freestanding (112)-oriented tetragonal Hf0.5Zr0.5O2 (P42/nmc) thin film with a thickness of 8 cation layers, hkl relative to a 3.6 Å × 3.6 Å × 5.2 Å cell, alternating Hf and Zr cation planes, each surface covered with 5 H2O per 37 Å² cell
functional: r2SCAN+rVV10
remark: not checked against measurements; it may have no barrier to the lower form; only metastable
in-plane polar displacement of cations relative to anions at the film centre (magnitude): 0.037 Å
mid-film cation–anion polar displacement (out-of-plane magnitude): 0.006 Å